Q: What does PBEsol ΔSCF on r²SCAN+rVV10 geometries give for a C atom (bonded to 3 H and C; C-C 1.53 Å) of intact adsorbed GaEt3 on clean β-Si3N4(0001) surface (areal coverage of 0.67 per square nanometer) (remark: not checked against measurements; the surface is metastable, as it has a lower form; partly dissociated, with a bond stretched by over 18%; at best metastable, as a reacted form is lower)?
A: The core-level C 1s binding-energy shift (relative to C bonded to 3 H and C in gaseous GaEt3) is 0.34 eV.

Task: estimate the HSE06 ΔSCF on r²SCAN+rVV10 geometries result for a C atom (in CH5O3Si; bonded to 3 H and Si) of the adsorbed product of the step O-SiH2Me* + O3 → O-SiHMe(OOOH)* (earlier: SiH3Me binds at O-H and loses H as H2) on α-cristobalite SiO2(101) with 4.9 Q³ silanols/nm² (areal coverage of 0.61 per square nanometer) (remark: not checked against measurements; the product may have lower forms).
Answer: core-level C 1s binding-energy shift (relative to C bonded to 3 H and Si in gaseous SiH3Me) -0.50 eV

Task: estimate the RPBE ΔSCF on r²SCAN+rVV10 geometries result for a C atom (bonded to O and 3 C) of intact adsorbed tBuOH on clean Ru(0001) surface (areal coverage of 0.99 per square nanometer) (remark: not checked against measurements).
Answer: core-level C 1s binding-energy shift (relative to C bonded to O and 3 C in gaseous tBuOH, after adding the adsorbate-free surface's work function) -0.48 eV

Q: What does PBEsol ΔSCF on r²SCAN+rVV10 geometries give for a C atom (in C12H29N3Ta; bonded to N and 3 C) of the adsorbed product of the step O-H* + Ta(NtBu)(NEt2)3 → O-Ta(NtBu)(NEt2)2* + HNEt2 on monoclinic HfO2(001) hydroxylated to 7.6 bridged OH groups/nm² (areal coverage of 0.95 per square nanometer) (remark: not checked against measurements; the product may have lower forms)?
A: The core-level C 1s binding-energy shift (relative to C bonded to N and 3 C in gaseous Ta(NtBu)(NEt2)3) is -0.24 eV.

Task: estimate the PBEsol ΔSCF on r²SCAN+rVV10 geometries result for a C atom (in a molecule with no bond to the surface; bonded to 3 H and N; one of 6 alike) of intact adsorbed SiH(NMe2)3 on hydroxylated α-Al2O3(0001) termination with 15.3 μ-OH/nm² (areal coverage of 0.73 per square nanometer) (remark: not checked against measurements).
Answer: core-level C 1s binding-energy shift (relative to C bonded to 3 H and N in gaseous SiH(NMe2)3) -1.41 eV